Formula, Space group, Theory, Remark, Result
LiScHfZrO6, I-4, PBE, -, enthalpy of formation -3.06 eV atom⁻¹
CuFePCl, Pmm2, PBE+D3(BJ), -, mean atomic volume 17.6 Å³ per atom
δ-NbN, -, AM05, doubtful, average Fermi velocity 8.582 10⁵ m/s
VIn3O6, "R3, no. 146", PET-OMat-S (machine-learned potential), -, mean atomic volume 12.6 Å³ per atom